According to r2SCAN meta-GGA, Sr₃CuIrO₆ (C2/c) (T = 600 K) has a lattice contribution to the thermal conductivity along a within one grain of size 100 nm of 2.4 W m⁻¹ K⁻¹, a grain-interior phonon thermal conductivity parallel to b at 100 nm grain size of 1.7 W m⁻¹ K⁻¹ and a single-grain lattice thermal conductivity κl (c axis, 100 nm grain) of 2.4 W m⁻¹ K⁻¹.
At the r2SCAN meta-GGA level, Ca₅Ge₃O₁₁ (P1̄) (T = 300 K) shows a lattice contribution to the thermal conductivity along a within one grain of size 100 nm of 1.9 W m⁻¹ K⁻¹, a grain-interior phonon thermal conductivity parallel to b at 100 nm grain size of 1.9 W m⁻¹ K⁻¹ and a single-grain lattice thermal conductivity κl (c axis, 100 nm grain) of 1.4 W m⁻¹ K⁻¹.
According to r2SCAN meta-GGA, Sr₂YOsO₆ (P2₁/c) (T = 300 K) has a lattice contribution to the thermal conductivity along a within one grain of size 100 nm of 2.5 W m⁻¹ K⁻¹, a grain-interior phonon thermal conductivity parallel to b at 100 nm grain size of 2.4 W m⁻¹ K⁻¹ and a single-grain lattice thermal conductivity κl (c axis, 100 nm grain) of 2.6 W m⁻¹ K⁻¹.
At the r²SCAN+U level, AgMgCrF₆ (P3̄1c) (T = 300 K) shows a lattice contribution to the thermal conductivity along a within one grain of size 100 nm of 2.4 W m⁻¹ K⁻¹, a grain-interior phonon thermal conductivity parallel to b at 100 nm grain size of 2.4 W m⁻¹ K⁻¹ and a single-grain lattice thermal conductivity κl (c axis, 100 nm grain) of 1.1 W m⁻¹ K⁻¹.
At the r2SCAN meta-GGA level, FeV₂Se₄ (Cm) (T = 300 K) shows a lattice contribution to the thermal conductivity along a within one grain of size 100 nm of 1.7 W m⁻¹ K⁻¹, a grain-interior phonon thermal conductivity parallel to b at 100 nm grain size of 2.8 W m⁻¹ K⁻¹ and a single-grain lattice thermal conductivity κl (c axis, 100 nm grain) of 1.6 W m⁻¹ K⁻¹.
At the r2SCAN meta-GGA level, Sc₄Se₅S (C2/m) (T = 300 K) shows a lattice contribution to the thermal conductivity along a within one grain of size 100 nm of 1.9 W m⁻¹ K⁻¹, a grain-interior phonon thermal conductivity parallel to b at 100 nm grain size of 4.2 W m⁻¹ K⁻¹ and a single-grain lattice thermal conductivity κl (c axis, 100 nm grain) of 1.3 W m⁻¹ K⁻¹.
According to r²SCAN+rVV10, magnesium selenide (MgSe) (R3m) (T = 300 K) has a lattice contribution to the thermal conductivity along a within one grain of size 100 nm of 10 W m⁻¹ K⁻¹, a grain-interior phonon thermal conductivity parallel to b at 100 nm grain size of 10 W m⁻¹ K⁻¹ and a single-grain lattice thermal conductivity κl (c axis, 100 nm grain) of 9.3 W m⁻¹ K⁻¹.
According to r²SCAN+rVV10, CrTeS (P3m1) (T = 600 K) (remark: metallic, and in good metals electrons carry most of the heat; the lattice part leaves out scattering by electrons, so may be too high) has a lattice contribution to the thermal conductivity along a within one grain of size 100 nm of 2.6 W m⁻¹ K⁻¹, a grain-interior phonon thermal conductivity parallel to b at 100 nm grain size of 2.6 W m⁻¹ K⁻¹ and a single-grain lattice thermal conductivity κl (c axis, 100 nm grain) of 0.41 W m⁻¹ K⁻¹.